Calculated properties

rev-vdW-DF2//r²SCAN+rVV10 gives the reaction Ru(tmm)(CO)3 → Ru(tmm)(CO)2* + CO* (Ru(tmm)(CO)3 = tricarbonyl(trimethylenemethane)ruthenium) on (110)-oriented Mo with a (2×1) superstructure of O in threefold hollows (one O per two surface Mo atoms) (1.12 nm² periodic slab model) (remark: r2SCAN+rVV10 missed its lab check on barriers) an energy of the transition state with respect to the separated reactants of -0.22 eV.